r2SCAN+rVV10 predicts that In2GeSe4 (C2/m) (remark: has imaginary modes) has a most imaginary phonon frequency of -44 cm-1, a highest phonon frequency of 211 cm-1 and a highest longitudinal phonon frequency at gamma of 209 cm-1.